We ran r2SCAN+rVV10//rev-vdW-DF2 on SiH3N(CH3)2(ads) → SiH2N(CH3)2(ads) + H(ads) on the Mo(321) surface (remark: the same calculation in rev-vdW-DF2 missed its lab check; it probably has a faster way to split) and found that its transition-state energy relative to the adsorbed reactant is 0.05 eV and its transition-state energy relative to the gas-phase reactant is -3.29 eV.

We ran RPBE//rev-vdW-DF2 on the reaction Ru(Me-amd)(CO)2* → Ru(CO)2* + Me-amd* on Ru(0001) (Me-amd: N,N'-dimethylacetamidinate) (remark: DFT didn't follow the whole path) and found that its transition-state energy relative to the adsorbed reactant is 0.83 eV.